Task: estimate the r2SCAN-D4//ωB97X-D3(BJ) result for gaseous CuCl(PF3) (name: chloro(trifluorophosphine)copper) (remark: not checked against measurements).
Answer: vertical IP 9.93 eV, vertical EA 0.31 eV, adiabatic electron affinity 1.07 eV and anion vertical detachment energy 3.60 eV

Q: What does PBE0-D3(BJ)//ωB97X-D3(BJ) give for gaseous Mo(allyl) (name: (allyl)molybdenum) (remark: not checked against measurements)?
A: The vertical IP is 6.53 eV, the AIE is 6.02 eV and the vertical EA is 0.59 eV.

Task: estimate the PBE0-D3(BJ)//ωB97X-D3(BJ) result for gaseous NbCl5(PH3) (name: pentachloro(phosphine)niobium) (remark: not checked against measurements).
Answer: vertical IP 10.12 eV, vertical EA 2.58 eV, adiabatic electron affinity 2.96 eV and anion vertical detachment energy 3.22 eV

Q: What does PBE0-D3(BJ)//ωB97X-D3(BJ) give for gaseous BBr3(CO) (name: tribromo(carbonyl)boron) (remark: not checked against measurements)?
A: The vertical IP is 9.84 eV, the AIE is 9.67 eV, the vertical EA is 0.84 eV, the adiabatic electron affinity is 1.92 eV and the anion vertical detachment energy is 3.18 eV.